Crystal, Case, Functional, Remark, Result
polar orthorhombic (Pca21) ZrO2 with Ce on 6.25% of the cation sites, "stress-free, one quasi-random Zr30Ce2O64 cell", r2SCAN+rVV10, -, effective coordination number of Ce 6.7; mean bond length at Ce sites 2.265 Å; effective coordination number of Zr 6.7; mean bond length at Zr sites 2.149 Å; effective coordination number of O 3.4; mean bond length at O sites 2.153 Å
step SiH4* + Br* → SiH3* + HBr* on Mo(110) with a preadsorbed Br coverage of 6.2 nm⁻², cell cross-section 1.12 nm^2, RPBE//rev-vdW-DF2, "an adsorbed state may be short-lived; the barrier may be too high, as the path starts above the reactants' lowest state; only an estimate, as no saddle converged; further bonds break past the saddle", reverse activation barrier from the separately adsorbed products 0.89 eV
CH3C(CH2)(O)C(CH)CH2 adsorbed on Ru(10-11), -, r2SCAN+rVV10//rev-vdW-DF2, the same calculation in rev-vdW-DF2 missed its lab check, E_f [CH4(g)/H2O(g)/H2(g) reference] 4.47 eV
the reaction Al(N(CH3)2)2* → Al(N(CH3)2)* + N(CH3)2* on Al/Rh-terminated RhAl(110), -, optB88-vdW//rev-vdW-DF2, the same calculation in rev-vdW-DF2 missed its lab check, Ea from the adsorbed reactant 0.82 eV